Simulation summary

wurtzite ZnO in P6_3mc, Cd-for-Zn substitution, most stable geometry for each charge state | DD-r2SCAN (remark: not checked against measurements) | relaxation volume in charge state 0: 7.3 Å^3 | rate of change of formation energy with (001) in-plane biaxial tensile strain at charge 0: -78 meV/% | strain derivative of the defect formation energy under uniaxial tension along [100], charge state 0: -21 meV/%
OH-terminated α-cristobalite SiO2(101) with 4.9 single Si-OH groups per nm², band of the Si-O stretch of OH bonded to Si (the higher in wavenumber of 2 such; one mode per cell) at the reacting site after the step O-SiMe3* + SiH(NMe2)3 → O-SiH(NMe2)2* + SiMe3(NMe2) (earlier: SiMe3(NMe2) binds at O-H and loses NMe2 as HNMe2), in-plane cell area of 1.6 nm² | DFT-PBEsol (remark: the product may have lower forms) | mean bond distance of the stretching bonds: 1.617 Å
low-density a-InGaZnO4 model with ρ = 5.24 g·cm⁻³, Ga atom (bonded to 4 O; 3.85 Å from the defect) at interstitial H (charge +1; as a hydroxyl; nearest metals Ga at 2.4 Å, In at 2.6 Å, Zn at 2.7 Å, Ga at 2.9 Å and Zn at 3.4 Å) | HSE06 on r2SCAN geometries (remark: such values missed their lab check; a learned potential made the glass) | C_Q (e²qQ/h) of ⁷¹Ga: 14.7 MHz
monoclinic Ga2O3, P-for-O substitution, at the O site with 3 Ga neighbors (average distance 1.91 Å), spin moment 1 μB in the +2 charge state and 0 μB in the +1 charge state, with the +1 charge state in a metastable structure | HISS (remark: one charge is never the lowest (negative U); the host also self-traps holes; such values missed their lab check) | photon energy of vertical emission on hole capture at charge +1, if radiative: 1.46 eV | vertical optical transition energy for hole ionization at q = +2: 4.09 eV
amorphous Ga-Zn oxide (Ga:Zn = 2:1), O atom (neighbours Ga at 1.83 Å (which has 3 O), Ga at 1.98 Å (5 O), Ga at 2.07 Å (5 O); 2.87 Å from the defect) at an O vacancy (charge 0; the missing O was bonded to 2 Ga and 1 Zn; nearest metals Ga at 1.5 Å, Ga at 1.6 Å, Zn at 1.6 Å, Zn at 3.7 Å and Ga at 3.8 Å), 1 eV broadening, energy scale calibrated to ZnO's measured peak | r2SCAN with a full core hole (remark: such values missed their lab check; a learned potential made the glass) | onset energy of the oxygen K-edge NEXAFS spectrum at the 0.25 Mb level: 531.68 eV | intensity-weighted mean energy of the O K-edge absorption (528–548 eV): 538.97 eV | X-ray absorption peak energy E_p (O K edge, 1st of 2 peaks): 534.3 eV | position of the 2nd of 2 oxygen K-edge absorption peaks: 539.4 eV
amorphous Si4O5N2, reaction Si-N + HBr → Si-Br + H-N of one molecule with one Si-N bond, at one 1.73 Å bond picked as typical, with the attacked Si bonded to 3 O and 1 N, and the leaving N to 3 Si at angles of 111° and 117° to the bond | transition-state theory on r2SCAN+rVV10 (remark: not checked against measurements; a learned potential made the glass; may be several orders of magnitude too high; the highest of 2 saddles; the attacked bond doesn't fully break; no tunnelling or back reaction) | log₁₀ k (k in s⁻¹, from the reactant complex, 25 °C): -27.7 | lg r at 25 °C (reaction frequency r per bond in s⁻¹, gas uptake equilibrated at 1 bar): -28.4
ZrN in Fm-3m, Rh on Zr's site, rich limits set by the pure elements or spontaneous vacancies, ignoring other compounds | RPBE on r2SCAN geometries (remark: not checked against measurements) | dissolution energy of Rh from bulk Rh (Zr-rich): 3.67 eV | dissolution energy of Rh from bulk Rh (N-rich): 1.70 eV
bare Ge(100), with buckled dimers (p(2×2)), C atom (in C5O5W; bonded to O and W; one of 5 alike) of reacted W(CO)6 (split into C5O5W (on Ge) and CO (on Ge)), coverage 0.78 per nm² | r2SCAN ΔSCF on r2SCAN+rVV10 geometries (remark: its lab check passed, but had no case like this; other products may be lower; less sure, as electrons probably drifted into a level that the hole pulls down) | C 1s core-level binding energy (CLBE, from the surface's pre-adsorption vacuum level, aligned to one measured peak): 291.08 eV
reaction HCO* → CH* + O* on Ni-terminated δ-Ni2Si(100) (axes b < a < c) precovered with 15.3 Si per nm², in-plane cell area 1.05 nm² | optB88-vdW//rev-vdW-DF2 (remark: the same calculation in rev-vdW-DF2 missed its lab check on clean surfaces' barriers) | forward activation barrier from the adsorbed reactant: 0.60 eV | reverse activation energy relative to the separately adsorbed products: 2.60 eV | change in transition-state energy from the clean surface, with both energies relative to the gas: -0.98 eV
gaseous Mg(SiMe3)2, name: bis(trimethylsilyl)magnesium | ωB97X-D3(BJ) | distance from the magnesium centre to a ligand silicon atom: 2.586 Å | Si-Mg-Si bond angle: 180 deg
reactant complex of the gas-phase protolysis MoHCp(CO)3 + HCOOH → MoH(HCOO)(CO)3 + CpH, multiplicity: singlet | PBE0-D3(BJ)//ωB97X-D3(BJ) (remark: not checked against measurements) | enthalpy at 298 K with respect to the infinitely separated reactants: -20.1 kJ/mol
Zr at the (11-21)[1-100] symmetric tilt grain boundary in hcp Ru, substituting for Ru 1.9 Å from the boundary plane, one solute atom per 0.84 nm² | DFT (r2SCAN) (remark: this method missed its lab check) | energy change on moving the solute from a substitutional site in bulk Ru to the segregation site: -0.34 eV
ZrSi2 in Cmcm, Bi-for-Si substitution, most stable of the symmetry-inequivalent sites, chemical-potential limits from the pure elements or the onset of spontaneous vacancies, other compounds neglected | PBEsol on r2SCAN geometries (remark: not checked against measurements) | dissolution energy of Bi from bulk Bi (Zr-rich): 0.77 eV | dissolution energy of Bi from bulk Bi (Si-rich): 1.90 eV
4H-SiC, P–Be defect pair (P_{C}–Be_{Si}), 4H polytype, charge 0, spin 1/2, on the hexagonal site of Si and the quasi-cubic site of C, about C1 symmetry, nucleus: C with 1 Be at 1.81 Å and 3 Si at 1.85 to 1.86 Å, 3.0 Å from the atom with the most spin | r2SCAN on HSE06 geometries | spin density integrated over the atom's Voronoi cell: 0.057 electrons
alpha-As2Te3 in C2/m, Pt on As's site, on the 4i site with 6 Te neighbours at a mean 2.87 Å | r2SCAN+rVV10 with HSE06 band edges (remark: a further charge may be stable; this method missed its lab check) | sole stable charge state: 1 e
MFM capacitor at V = 0 (film: Pca21 HfO2 (001), both electrodes: W (110)), 8 cation planes thick, bcc W strained to fit the film, abrupt single-domain model, polarization counted from cubic fluorite, with 1/2 H added for each outermost cation at its top interface, polarized away from the top interface, at the interface that the polarization points toward | r2SCAN+rVV10 (remark: not checked against measurements) | interfacial separation (outermost film cations to first electrode plane): 2.56 Å | rumpling of the electrode's first atomic plane: 0.35 Å | Q_Bader/A of the electrode's nearer half: -0.15 e/nm² | mean QTAIM charge of the outermost O atoms in the film: -1.25 e | z(outermost O) − z(outermost cations) in the film (z pointing outward): 0.88 Å
amorphous In-Ga-Zn-O (In:Ga:Zn = 5:1:6), In atom (bonded to 5 O; 3.16 Å from the defect) at interstitial H (charge -1; as a hydroxyl; nearest metals Zn at 2.3 Å, Zn at 2.4 Å, Zn at 2.5 Å, In at 2.9 Å and Zn at 2.9 Å) | LAK on r2SCAN geometries (remark: such values missed their lab check, which had only other elements; a learned potential made the glass; it may ionize in a larger cell; metals trap two of the electrons, and in HSE06 such forms are almost never as stable as charge +1; includes a lasting rearrangement of the glass) | ¹¹⁵In quadrupole coupling C_Q (eQV_zz/h): 244 MHz
clean InP(110) surface, etch step *In + *PH2 + HF(g) → *In-F + PH3(g) (HF turning PH2 into PH3; once the site has reacted with 2 HF), simulation cell of 1.47 nm² | RPBE//r2SCAN+rVV10 (remark: not checked against measurements; a higher saddle may lie on the way; the saddle covers only a later part of the step; the saddle covers only part of the step) | reverse barrier from the adsorbed products: 0.56 eV
isolated Pt adatom on an unsupported 1T-ZrSe2 monolayer | r2SCAN+rVV10 (remark: depends on the cell's size; such values missed their lab check) | transition level ε(−/2−) measured from the VBM: 1.19 eV | transition level ε(−/2−) measured down from the CBM: -0.35 eV | defect level ε(-1/-2) with respect to the vacuum level: -4.80 eV
cyclo[CH(O)CHCHCHCH](ads) on Rh(100) | rev-vdW-DF2 (remark: this method missed its lab check) | formation energy relative to H2O(g), CH4(g) and H2(g): 4.19 eV
bare CoSi2(111), ending in a Si-Co-Si trilayer, ordered monolayer of the thiol C12H26S (R-SH → RS* + ½ H2, R = dodecyl), 3.28 molecules per nm², 2 per cell | optB88-vdW on rev-vdW-DF2 geometries (remark: not checked against measurements; noisy by about 0.05 eV) | work function of the surface without the monolayer: 5.32 eV
Al2La in Fd-3m, randomly placed Al vacancies, 5.9 per 100 lattice sites, or 9% of the Al sites | DFT-PBEsol | N(E_F): 0.57 states/(eV atom)
O vacancy with added 2 H near the interface of SiO2 on Si0.5Ge0.5(001) strained to Si, z = 0.3 Å into Si0.5Ge0.5, with z = 0 at interface 1 | DFT (r2SCAN) (remark: one site in one model; shallow levels aren't counted) | lowest-energy charge state over the entire Si0.5Ge0.5 bandgap: 0.00 e
substitutional Te on the Mo site in freestanding 2H-MoTe2 monolayer | rev-vdW-DF2 (remark: such values missed their lab check) | transition level ε(0/−) measured from the VBM: 0.75 eV | transition level ε(0/−) measured down from the CBM: 0.36 eV